Calculated properties

Calculations on the gas-phase insertion RhH(CO)4 + SiHCl → Rh(SiH2Cl)(CO)4 with transition-state theory with Eckart tunneling on ωB97M-V//ωB97X-D3(BJ) (remark: this method missed its lab check on rates; may be far slower at low pressure) yield a log10 k at 100 °C (high-pressure limit, k in cm³ molecule⁻¹ s⁻¹) of -15.1, a log10 k at 200 °C (high-pressure limit, k in cm³ molecule⁻¹ s⁻¹) of -14.9, a log10 k at 300 °C (high-pressure limit, k in cm³ molecule⁻¹ s⁻¹) of -14.8 and a log10 k at 400 °C (high-pressure limit, k in cm³ molecule⁻¹ s⁻¹) of -14.6.